According to DFT-r2SCAN, V2AlC in R-3m has a logarithmic volume derivative of the magnetic moment of 2.91 and a modulus of hydrostatic compression of 174 GPa. Experiment gives V2AlC (MAX 211) a bulk modulus of 201 GPa (anvil cell compression).
According to DFT-r2SCAN, InCo5Y12 in Immm, #71 has a logarithmic volume derivative of the magnetic moment of 2.06 and a modulus of hydrostatic compression of 55.3 GPa.